DFT results

Task: estimate the RPBE on r²SCAN geometries result for Bi substituting for Ni in amorphous Ni₅₀Ta₅₀ (mean across local environments, one per site) (remark: not checked against measurements; a learned potential made the glass; some hops end in hardly any well; only 1 site gave a value; sites were chosen for an easy hop of the host's atom).
Answer: migration barrier into a neighboring Ni vacancy 2.22 eV